Within LDA on r²SCAN+rVV10 geometries, a shorted capacitor of polar (Pca21) Hf0.5Zr0.5O2 (001) between W(110) electrodes (8 cation planes thick, ordered alloy, bcc W strained to fit the film, abrupt single-domain model, polarization counted from cubic fluorite, with Mo in place of all the outermost cations and 1 O added for each outermost cation at its top interface, polarized away from the top interface) (remark: the same calculation in HSE06 missed its lab check; sensitive to spin) is found to have a φ<sub>Bn</sub> at the interface where P points from the electrode into the film of 1.86 eV, an electron barrier height for polarization directed toward the interface of 1.68 eV, a hole Schottky barrier height with polarization pointing away from the interface of 2.16 eV and a hole injection barrier at the electrode to which the polarization points of 2.33 eV.

a (001)-oriented polar orthorhombic Hf<sub>0.5</sub>Zr<sub>0.5</sub>O<sub>2</sub> film (space group Pca2_1) between two short-circuited RuAl(110) electrodes (8 cation planes thick, ordered alloy, CsCl-type RuAl strained to fit the film, abrupt single-domain model, polarization counted from cubic fluorite, with 1/2 O removed and 1/2 F added for each outermost cation at its top interface, polarized away from the top interface) was studied in spin-polarized r²SCAN+rVV10 on geometries relaxed without spin (remark: the same calculation in HSE06 missed its lab check), where its φ<sub>Bn</sub> at the interface where P points from the electrode into the film equals 1.53 eV, its electron barrier height for polarization directed toward the interface equals 1.69 eV, its hole Schottky barrier height with polarization pointing away from the interface equals 3.09 eV and its hole injection barrier at the electrode to which the polarization points equals 2.92 eV.

Within RPBE on r²SCAN+rVV10 geometries, the Ir(001)/P4mm-PbZr<sub>0.5</sub>Ti<sub>0.5</sub>O<sub>3</sub>(001)/Ir(001) junction in short circuit (16 cation planes thick, ending in (Zr,Ti)O2 below and PbO above, ordered alloy, fcc Ir strained to fit the film, abrupt single-domain model, polarized toward the top interface) (remark: the same calculation in HSE06 missed its lab check) is found to have a φ<sub>Bn</sub> at the interface where P points from the electrode into the film of 1.03 eV, an electron barrier height for polarization directed toward the interface of 1.22 eV, a hole Schottky barrier height with polarization pointing away from the interface of 1.46 eV and a hole injection barrier at the electrode to which the polarization points of 1.27 eV.

(111)-oriented polar orthorhombic Hf<sub>0.5</sub>Zr<sub>0.5</sub>O<sub>2</sub> (space group Pca2_1) between short-circuited (0001)-oriented ruthenium electrodes (6 cation planes thick, ordered alloy, hcp Ru strained to fit the film, abrupt single-domain model, polarization counted from cubic fluorite, with Ge in place of all the outermost cations at its top interface, polarized away from the top interface) was studied in LDA on r²SCAN+rVV10 geometries (remark: the same calculation in HSE06 missed its lab check), where its φ<sub>Bn</sub> at the interface where P points from the electrode into the film equals 2.11 eV, its electron barrier height for polarization directed toward the interface equals 1.70 eV, its hole Schottky barrier height with polarization pointing away from the interface equals 1.77 eV and its hole injection barrier at the electrode to which the polarization points equals 2.17 eV.